DFT results

Cu (Fm-3m), Ta on Cu's site at the intrinsic stacking fault on (111)
functional: PBEsol on r2SCAN geometries
remark: not checked against measurements
segregation energy at the site closest to the fault plane (negative = bound): 0.014 eV
ΔE_seg (most favorable site near the fault, negative = segregation favored): -0.027 eV